First-principles data

Calculations on the (10-10) surface of GaN, capped with one NH<sub>2</sub> per top-layer Ga and one H per top-layer N, in which 2.0 NH<sub>2</sub> per nm² have been replaced by F (cell area 0.99 nm²) with r²SCAN+rVV10 yield an initial-state mean Bader charge of the surface gallium atoms that go on to bond 1 added F of 1.69 e, a q_Ga from Bader analysis, averaged over surface Ga with 1 bonded added F, after modification of 1.78 e, an initial mean bond distance to back-bonded N neighbors, intact bonds, for surface Ga that takes up 1 added F of 1.954 Å and a mean Ga–N back-bond length after modification, intact back bonds of surface Ga bonded to 1 added F of 1.926 Å.